DFT results

Formula & Theory & Remark & Highest zone-center phonon frequency [cm-1] \\
\hline
orthorhombic HgO & r2SCAN+D4 & without LO-TO splitting & 594 \\